First-principles data

Al2Ru in Fddd, Ti_Ru center, substituted fraction x = 1/8 / DFT (r2SCAN) (remark: doubtful: the moment doesn't fit the electron count, so bands are partly filled on this k-mesh) / net spin moment of the cell 3.625 μB / largest spin moment on one atom 1.443 μB
NbSr2O4 (100) in I4/mmm, 10.0 Å thick film / hybrid DFT (HSE06) / work function 2.1 eV
IrPTe in Pbca, (001) surface, 6.1 Å film / hybrid DFT (HSE06) / surface energy 0.7 J/m2
Mo4Nb3Ta in Pmmm / vdW-DF-cx / density of states within about 0.4 eV of the Fermi level 0.708 states/eV per atom
Cu5PdBaP2 in P4/mmm, neutral P_Pd center, 36-atom simulation cell, with respect to the elemental phases / DFT-PBEsol / formation energy -0.5 eV
PdMg5 in P4/mmm, neutral V_Pd center, supercell size: 24 atoms, chemical potential limit: Pd-rich / MACE-MPA-0 (machine-learned potential) / formation energy 1.7 eV
Zn2CdS3 in Imm2, Ga_Cd center, substituted fraction x = 1/5 / DFT (r2SCAN) / lattice constant a 3.889 Å / lattice constant b 11.81 Å / lattice constant c 5.562 Å / mean distance from the doped site to its 4 nearest neighbours 2.466 Å / change in volume per atom -0.202 %
PtLa2Se (11-20) in R-3m, 12.4 Å thick film / r²SCAN+SOC / work function 2.8 eV